Calculated properties

According to ensemble Monte Carlo (on r2SCAN's valleys corrected by HSE06), InLiSeS (space group F4̄3m) (bands: hse06, direction: fastest, kelvin: 300, field: 100, length: 50) has a MC-simulated electron mobility μn along the applied field of 84 cm² V⁻¹ s⁻¹.
At the ensemble Monte Carlo (on r2SCAN's valleys corrected by HSE06) level, inverse spinel magnesium indium sulfide (space group Imma) (bands: hse06, direction: fastest, kelvin: 300, field: 100, length: 50) shows a MC-simulated electron mobility μn along the applied field of 490 cm² V⁻¹ s⁻¹.
At the ensemble Monte Carlo (on r2SCAN's valleys corrected by HSE06) level, BeGeSe₃ (space group Cc) (bands: hse06, direction: fastest, kelvin: 300, field: 100, length: 50) (remark: with couplings borrowed from higher states) shows a MC-simulated electron mobility μn along the applied field of 360 cm² V⁻¹ s⁻¹.
According to ensemble Monte Carlo (on r2SCAN's valleys corrected by HSE06, with an input set by hand), BeLiP (space group F4̄3m) (bands: hse06, direction: fastest, kelvin: 300, field: 100, length: 50, screening: 0.054) (remark: with an input chosen by hand) has a MC-simulated electron mobility μn along the applied field of 660 cm² V⁻¹ s⁻¹.
According to ensemble Monte Carlo (on r2SCAN's valleys corrected by HSE06, with an input set by hand), PtS₂ (platinum disulfide) (space group P3̄m1) (bands: hse06, direction: fastest, kelvin: 300, field: 100, length: 50, screening: 0.058) (remark: with an input chosen by hand, with couplings borrowed from higher states) has a MC-simulated electron mobility μn along the applied field of 130 cm² V⁻¹ s⁻¹.
At the ensemble Monte Carlo (on r2SCAN's valleys corrected by HSE06, with an input set by hand) level, GaSe (gallium selenide) (space group C2/m) (bands: hse06, direction: fastest, kelvin: 300, field: 100, length: 50, height: 0.06) (remark: with an input chosen by hand) shows a MC-simulated electron mobility μn along the applied field of 250 cm² V⁻¹ s⁻¹.
At the ensemble Monte Carlo (on r2SCAN's valleys corrected by HSE06) level, BiYO₄ (space group C2/c) (bands: hse06, direction: fastest, kelvin: 300, field: 300, length: 50) shows a MC-simulated electron mobility μn along the applied field of 160 cm² V⁻¹ s⁻¹.
According to ensemble Monte Carlo (on r2SCAN's valleys corrected by HSE06), AlIn₃K₄P₄ (space group Pm) (bands: hse06, direction: fastest, kelvin: 300, field: 100, length: 50) (remark: with couplings borrowed from higher states) has a MC-simulated electron mobility μn along the applied field of 140 cm² V⁻¹ s⁻¹.
At the ensemble Monte Carlo (on r2SCAN's valleys corrected by HSE06) level, ordered In₀.₅Al₀.₅P (space group I4̄2d) (bands: hse06, direction: fastest, kelvin: 300, field: 100, length: 50) shows a MC-simulated electron mobility μn along the applied field of 630 cm² V⁻¹ s⁻¹.
According to ensemble Monte Carlo (on r2SCAN's valleys corrected by HSE06, with an input set by hand), Ga₄LiAs₃Te₂ (space group I4̄m2) (bands: hse06, direction: fastest, kelvin: 300, field: 100, length: 50, height: 0.18) (remark: with an input chosen by hand) has a MC-simulated electron mobility μn along the applied field of 2800 cm² V⁻¹ s⁻¹.
According to ensemble Monte Carlo (on r2SCAN's valleys corrected by HSE06), ordered Mg₀.₅Cd₀.₅O (space group R3̄m) has a MC-simulated electron mobility μn along the applied field of 360 cm² V⁻¹ s⁻¹, an average carrier energy for electrons under a 300 kV/cm applied field of 0.395 eV, a transient electron drift velocity averaged over the initial 50 nm at 300 kV/cm of 2.33 10⁷ cm/s and an electron drift velocity under an applied field of 300 kV/cm of 2.55 10⁷ cm/s.
At the ensemble Monte Carlo (on r2SCAN's valleys corrected by HSE06) level, AlZnLi₄As₃ (space group Cm) (bands: hse06, direction: fastest, kelvin: 300, field: 100, length: 50) shows a MC-simulated electron mobility μn along the applied field of 500 cm² V⁻¹ s⁻¹.
According to ensemble Monte Carlo (on r2SCAN's valleys corrected by HSE06), SiSeS (space group I212121) (bands: hse06, direction: fastest, kelvin: 300, field: 100, length: 50) (remark: with couplings borrowed from higher states) has a MC-simulated electron mobility μn along the applied field of 110 cm² V⁻¹ s⁻¹.
According to ensemble Monte Carlo (on r2SCAN's valleys corrected by HSE06, with an input set by hand), GaP (gallium phosphide) (space group P6₃mc) (bands: hse06, direction: fastest, kelvin: 300, field: 100, length: 50, screening: 0.0237) (remark: with an input chosen by hand) has a MC-simulated electron mobility μn along the applied field of 390 cm² V⁻¹ s⁻¹.
According to ensemble Monte Carlo (on r2SCAN's valleys corrected by HSE06), BeLi₂Se₂ (space group Ibam) (bands: hse06, direction: fastest, kelvin: 300, field: 100, length: 50) has a MC-simulated electron mobility μn along the applied field of 46 cm² V⁻¹ s⁻¹.